hexagonal CaCu3B2 (space group P6/mmm) by GGA-PBEsol → ΔH_f 0.12 eV atom⁻¹